## (312)-oriented W surface in Im3̄m, unreconstructed, vicinal to (211)
LDA on rescaled PBEsol geometries results
remark: not checked against measurements
work function: 4.7 eV
observed: W (Im-3m): work function 4.52 eV (thermionic emitter)

## metal-insulator-metal stack of amorphous HfO₂ and amorphous SiO₂ with TiN(001) electrodes (oxygen excess of 1.7 nm⁻²), N atom (bonded to 4 Ti at 2.04 to 2.20 Å and 1 Hf at 2.30 Å; 2.1 Å from the defect's centre; in the electrode's outer plane against the amorphous HfO2) at a Ti vacancy (in the electrode's outer plane against the amorphous HfO2) in a stack
r2SCAN ΔSCF results
remark: atoms' shifts narrowly missed their lab check; one small model of the interface; the stack has a lower, rebuilt form
ΔEB(N 1s) relative to the same atom in the defect-free system: -0.59 eV